{"formula": "LaSc26Bi13", "sg": "P4mm, #99", "xc": "r²SCAN+rVV10", "formation energy from the elements [eV/atom]": -0.66}
{"formula": "Pt(100) [Fm-3m]/PbClF(001) [P4/nmm] stack, fit 2", "xc": "r²SCAN+rVV10", "shortest interfacial contact distance [Å]": 2.39, "potential step due to the interface dipole [eV]": 0.383}
{"formula": "Ibam Na3AgO2(001) on Pm-3m PbTiO3(100)", "xc": "r²SCAN+rVV10 with HSE06 band edges", "valence band offset (film relative to the substrate) [eV]": -0.377, "conduction band offset (film relative to the substrate) [eV]": -0.789}
{"formula": "interface between Ta(110) and MgTiO3(10−14)", "xc": "r²SCAN+rVV10", "remark": "this method failed a lab check: a work of adhesion's change between two substrates", "work of interfacial separation per unit area [J/m2]": 2.05, "work of adhesion (limited to the metal's work of cohesion) [J/m2]": 2.05, "equilibrium wetting angle θ_eq [°]": 106}